First-principles data

Within r²SCAN on r²SCAN+rVV10 geometries, a C atom (bonded to 3 H and Si; one of 3 alike) of intact adsorbed SiMe3Cl on fluorinated ZnO(10$\bar{1}$0) (wurtzite) with F at 11.9 per nm² (adsorbed at a surface density of 0.75 × 10¹⁴ per cm²) (remark: the surface is metastable, as it has a lower form; at best metastable, as a reacted form is lower; a bond of the surface opens) is found to have a Bader effective charge of carbon in the ground state of -0.81 e, a Bader charge of C with the core hole (hole charge included) of -1.42 e, a Bader electrons gained by the adsorbate upon core-hole creation (overestimates the charge transfer) of 0.07 and a difference between the highest and lowest initial-state C 1s shifts of like atoms of 0.21 eV.
An O atom (neighbours Ga at 1.90 Å (which has 4 O), Ga at 1.93 Å (4 O), Zn at 2.04 Å (4 O), In at 2.33 Å (5 O); 3.16 Å from the defect) at an O vacancy (charge 0; the missing O was bonded to 2 In and 2 Zn; nearest metals In at 1.5 Å, Zn at 1.8 Å, Zn at 2.2 Å, Ga at 3.0 Å and In at 3.1 Å) in amorphous mixed oxide of indium, gallium and zinc in the atomic proportions 1:1:4 was studied in HSE06 on r²SCAN geometries (remark: such values missed their lab check; a learned potential made the glass), where its ¹⁷O quadrupole coupling constant (C_Q) equals -2.88 MHz and its quadrupolar asymmetry equals 0.84.